First-principles data

Calculations on CoCuNi6 (P4/mmm) with r²SCAN (remark: doubtful: it includes the strain energy of another functional's geometry) yield a heat of formation of 0.01 eV/atom.
With HSE06, we obtain for Zn4Al6Sr (P-6m2) a volume per atom of 18.4 Å³ per atom.
With PBEsol, we obtain for Al2SSe2 (Cc) (uniaxial strain ∥ [001]: +0.5%) (remark: doubtful) a directionally averaged hole effective mass (harmonic mean) of 0.755 mₑ.
Calculations on ZnTiCl6 (Fm-3m) with vdW-DF yield a G_Hill of 12.70 GPa, a Young's modulus E in the Hill approximation of 33.97 GPa, an elastic tensor component C11 of 52.02 GPa, an elastic tensor component C12 of 26.04 GPa and an elastic tensor component C44 of 12.52 GPa.